| formula | space group | case | theory | remark | formation energy [eV] |
|---|---|---|---|---|---|
| cubic Zn<sub>7</sub>Al | Fm-3m | neutral Zn vacancy (V<sub>Zn</sub>) (next to 12 Zn), Al-rich case, periodic cell with 32 atoms | TM | doubtful: it includes the strain energy of another functional's geometry | 0.74 |